First-principles data

According to r2SCAN, an O atom (bonded to 2 In, 1 Ga and 1 Zn at 1.91 to 2.29 Å) in a-InGaZnO4 (cooling rate 3 K/ps) (defect-free, melt-quenched sample 5) (remark: such values missed their lab check; a learned potential made the glass) has a quadrupole coupling C_Q of ¹⁷O of -3.60 MHz and a field-gradient asymmetry η of 0.48.

At the r2SCAN level, an O atom (bonded to 4 In at 2.12 to 2.30 Å) in amorphous phase of In-Ga-Zn-O with 4:1:1 cation stoichiometry (defect-free, melt-quenched sample 4) (remark: such values missed their lab check; a learned potential made the glass) shows a quadrupole coupling C_Q of ¹⁷O of -1.43 MHz and a field-gradient asymmetry η of 0.33.

According to HSE06 on r2SCAN geometries, an O atom (bonded to 3 In and 1 Ga; 3.26 Å from the defect) at interstitial H (charge +1; as a hydroxyl; nearest metals In at 2.5 Å, In at 2.7 Å, In at 2.8 Å, Zn at 2.8 Å and In at 2.9 Å) in amorphous phase of In-Ga-Zn-O with 2:1:2 cation stoichiometry (remark: such values missed their lab check; a learned potential made the glass; includes a lasting rearrangement of the glass) has a quadrupole coupling C_Q of ¹⁷O of 3.40 MHz.

According to r2SCAN, an O atom (neighbours Zn at 1.95 Å (which has 4 O), Zn at 2.15 Å (4 O), In at 2.15 Å (5 O), In at 2.26 Å (5 O); 2.6 Å from the defect) at an O vacancy holding one H (charge +1; as H on metal; the missing O was bonded to 1 In and 3 Zn; nearest metals Zn at 2.0 Å, In at 2.1 Å, Zn at 2.4 Å, Zn at 2.5 Å and Zn at 3.4 Å) in amorphous In-Ga-Zn oxide (In:Ga:Zn = 3:1:2) (remark: such values missed their lab check; a learned potential made the glass) has a quadrupole coupling C_Q of ¹⁷O of 2.75 MHz and a field-gradient asymmetry η of 0.80.

According to r2SCAN, an O atom (bonded to 1 In and 3 Zn; 3.93 Å from the defect) at an O vacancy (charge +2; the missing O was bonded to 4 In; nearest metals In at 2.2 Å, In at 2.4 Å, In at 2.4 Å, In at 2.4 Å and Zn at 3.6 Å) in amorphous phase of In-Ga-Zn-O with 5:1:3 cation stoichiometry (remark: such values missed their lab check; a learned potential made the glass; the sign means little, as η is near 1) has a quadrupole coupling C_Q of ¹⁷O of 2.10 MHz and a field-gradient asymmetry η of 0.95.

At the r2SCAN level, an O atom (bonded to 2 In and 1 Ga; 3.23 Å from the defect) at an O vacancy (charge +2; the missing O was bonded to 2 In and 1 Ga; nearest metals In at 2.0 Å, In at 2.4 Å, Ga at 2.6 Å, Ga at 3.0 Å and Ga at 3.4 Å) in amorphous phase of In-Ga-Zn-O with 3:2:1 cation stoichiometry (remark: such values missed their lab check; a learned potential made the glass) shows a quadrupole coupling C_Q of ¹⁷O of 4.58 MHz and a field-gradient asymmetry η of 0.63.

According to LAK on r2SCAN geometries, an O atom (bonded to 3 Ga; 2.85 Å from the defect) at an O vacancy (charge +2; the missing O was bonded to 2 In and 2 Ga; nearest metals In at 2.1 Å, Ga at 2.4 Å, Ga at 2.5 Å, In at 2.5 Å and Ga at 3.6 Å) in amorphous In-Ga mixed oxide with a molar In-to-Ga ratio of 1:2 (remark: such values missed their lab check; a learned potential made the glass) has a quadrupole coupling C_Q of ¹⁷O of 5.65 MHz.

At the LAK on r2SCAN geometries level, an O atom (bonded to 3 In and 1 Zn at 2.08 to 2.27 Å) in amorphous In-Ga-Zn oxide (In:Ga:Zn = 5:1:6) (defect-free, quenched sample 3) (remark: such values missed their lab check; a learned potential made the glass) shows a quadrupole coupling C_Q of ¹⁷O of 1.79 MHz.

According to r2SCAN, an O atom (bonded to 3 Ga; 2.75 Å from the defect) at an O vacancy (charge 0; the missing O was bonded to 4 Ga; nearest metals Ga at 1.5 Å, Ga at 1.8 Å, Ga at 2.3 Å, Ga at 2.3 Å and Ga at 3.4 Å) in Ga2O3 in the amorphous phase (remark: such values missed their lab check; a learned potential made the glass) has a quadrupole coupling C_Q of ¹⁷O of 4.28 MHz and a field-gradient asymmetry η of 0.60.

According to r2SCAN with semicore states, an O atom (bonded to 3 Ga at 1.83 to 1.98 Å) (the lower in coupling of 2 such) in amorphous Ga-Zn mixed oxide with a molar Ga-to-Zn ratio of 2:1 (defect-free, melt-quenched sample 2) (remark: such values missed their lab check; a learned potential made the glass) has a quadrupole coupling C_Q of ¹⁷O of 4.40 MHz.

According to r2SCAN, an O atom (bonded to 3 In and 1 Zn; 3.60 Å from the defect) at an O vacancy (charge 0; the missing O was bonded to 2 In and 1 Ga; nearest metals Ga at 1.8 Å, In at 2.1 Å, In at 2.6 Å, In at 3.1 Å and In at 3.2 Å) in amorphous phase of In-Ga-Zn-O with 10:1:1 cation stoichiometry (remark: such values missed their lab check; a learned potential made the glass; it may ionize in a larger cell) has a quadrupole coupling C_Q of ¹⁷O of 2.08 MHz and a field-gradient asymmetry η of 0.25.

At the r2SCAN level, an O atom (bonded to 2 Ga and 1 Zn at 1.83 to 1.96 Å) in amorphous In-Ga-Zn oxide (In:Ga:Zn = 1:3:6) (defect-free, quenched sample 1) (remark: such values missed their lab check; a learned potential made the glass) shows a quadrupole coupling C_Q of ¹⁷O of 6.14 MHz and a field-gradient asymmetry η of 0.21.

At the HSE06 on r2SCAN geometries level, an O atom (bonded to 1 In, 1 Ga and 2 Zn; 2.59 Å from the defect) at interstitial H (charge -1; as H on metal; nearest metals Zn at 1.7 Å, In at 2.0 Å, Ga at 2.5 Å, Zn at 3.0 Å and In at 3.1 Å) in amorphous In-Ga-Zn oxide (In:Ga:Zn = 4:2:3) (remark: such values missed their lab check; a learned potential made the glass; usually not the lowest form at this charge; includes a lasting rearrangement of the glass) shows a quadrupole coupling C_Q of ¹⁷O of -1.85 MHz.

According to r2SCAN, an O atom (bonded to 3 In and 1 Zn at 1.98 to 2.46 Å) in amorphous In-Ga-Zn oxide (In:Ga:Zn = 3:1:1) (defect-free, quenched sample 3) (remark: such values missed their lab check; a learned potential made the glass) has a quadrupole coupling C_Q of ¹⁷O of 2.75 MHz and a field-gradient asymmetry η of 0.82.

At the r2SCAN level, an O atom (bonded to 3 In and 1 Zn; 3.64 Å from the defect) at an O vacancy (charge 0; the missing O was bonded to 1 In, 2 Ga and 1 Zn; nearest metals Ga at 1.5 Å, In at 1.9 Å, Zn at 2.0 Å, Ga at 2.4 Å and In at 3.2 Å) in amorphous phase of In-Ga-Zn-O with 2:1:3 cation stoichiometry (remark: such values missed their lab check; a learned potential made the glass) shows a quadrupole coupling C_Q of ¹⁷O of 2.93 MHz and a field-gradient asymmetry η of 0.34.

At the r2SCAN level, an O atom (bonded to 2 In and 1 Ga; 3.60 Å from the defect) at an O vacancy (charge 0; the missing O was bonded to 1 In and 2 Ga; nearest metals Ga at 1.5 Å, Ga at 1.5 Å, In at 2.3 Å, Ga at 2.7 Å and Ga at 3.5 Å) in amorphous phase of In-Ga-Zn-O with 2:3:1 cation stoichiometry (remark: such values missed their lab check; a learned potential made the glass) shows a quadrupole coupling C_Q of ¹⁷O of 5.33 MHz and a field-gradient asymmetry η of 0.57.

According to r2SCAN, an O atom (bonded to 1 In and 4 Zn; 3.73 Å from the defect) at an O vacancy (charge 0; the missing O was bonded to 2 In and 1 Ga; nearest metals Ga at 1.6 Å, In at 1.9 Å, In at 2.6 Å, Zn at 2.7 Å and Zn at 2.9 Å) in amorphous phase of In-Ga-Zn-O with 2:1:1 cation stoichiometry (remark: such values missed their lab check; a learned potential made the glass) has a quadrupole coupling C_Q of ¹⁷O of 1.41 MHz and a field-gradient asymmetry η of 0.30.

At the LAK on r2SCAN geometries level, an O atom (bonded to 1 In, 1 Ga and 1 Zn; 3.31 Å from the defect) at interstitial H (charge +1; as a hydroxyl; nearest metals Ga at 2.4 Å, Zn at 2.5 Å, Ga at 3.2 Å, In at 3.3 Å and In at 3.6 Å) in amorphous phase of In-Ga-Zn-O with 1:1:2 cation stoichiometry (remark: such values missed their lab check; a learned potential made the glass) shows a quadrupole coupling C_Q of ¹⁷O of 4.00 MHz.

At the LAK on r2SCAN geometries level, an O atom (bonded to 1 Ga and 2 Zn; 2.86 Å from the defect) at interstitial H (charge -1; as H on metal; nearest metals Zn at 1.6 Å, Zn at 1.9 Å, Zn at 2.6 Å, Zn at 2.8 Å and Zn at 2.9 Å) in amorphous phase of In-Ga-Zn-O with 1:1:4 cation stoichiometry (remark: such values missed their lab check; a learned potential made the glass; usually not the lowest form at this charge; includes a lasting rearrangement of the glass) shows a quadrupole coupling C_Q of ¹⁷O of -4.29 MHz.

At the HSE06 on r2SCAN geometries level, an O atom (bonded to 2 In and 1 Ga; 3.73 Å from the defect) at interstitial H (charge +1; as a hydroxyl; nearest metals Ga at 2.3 Å, Ga at 2.5 Å, Zn at 2.6 Å, In at 2.7 Å and Zn at 3.2 Å) in amorphous phase of In-Ga-Zn-O with 2:2:1 cation stoichiometry (remark: such values missed their lab check; a learned potential made the glass) shows a quadrupole coupling C_Q of ¹⁷O of 3.66 MHz.

According to r2SCAN, an O atom (bonded to 4 In; 3.35 Å from the defect) at interstitial H (charge +1; as a hydroxyl; nearest metals In at 2.6 Å, In at 2.6 Å, In at 2.6 Å, In at 3.1 Å and In at 3.5 Å) in In2O3 in the amorphous phase (remark: such values missed their lab check; a learned potential made the glass) has a quadrupole coupling C_Q of ¹⁷O of 2.12 MHz and a field-gradient asymmetry η of 0.75.